{"formula": "monoclinic ZnMoO4", "case": "point defect Cu_Zn, 1 in 4", "xc": "HSE", "calculated ε(lowest unoccupied) − ε(highest occupied) [eV]": 2.886, "total magnetization of the cell [μ_B]": 1, "largest local spin magnetic moment μ_spin [μ_B]": 0.788}
{"formula": "Ga7AlAsSb7", "sg": "R3m", "case": "neutral Sb vacancy (site 2 of 7), 48-atom cell", "xc": "GGA-PBEsol", "calculated ε(lowest unoccupied) − ε(highest occupied) [eV]": 0.000}
{"formula": "RbKSn₂Bi₂", "sg": "P3m1", "case": "neutral Rb-on-K antisite defect, 24-atom cell", "xc": "HSE", "calculated ε(lowest unoccupied) − ε(highest occupied) [eV]": 0.176}
{"formula": "stannite Cu2HgSnTe4", "case": "point defect Mo_Cu, 1 in 8", "xc": "HSE", "calculated ε(lowest unoccupied) − ε(highest occupied) [eV]": 0.000}